According to r²SCAN+rVV10, an unsupported (001) nanosheet comprising 8 cationic layers of orthorhombic Pca21-ZrO2 (polar axis c, bare, faces named by its polarization as cut) (remark: this method missed its lab check; the film left that phase as it relaxed, and what it became depends on the search) has a cation interlayer relaxation Δd_2,3 vs. bulk (counted from the P+ surface) of 3.9 %, a cation interlayer relaxation Δd_3,4 vs. bulk (counted from the P+ surface) of 3.4 %, a cation interlayer relaxation Δd_4,5 vs. bulk (counted from the P+ surface) of 3.3 % and a cation interlayer relaxation Δd_5,6 vs. bulk (counted from the P+ surface) of 3.4 %.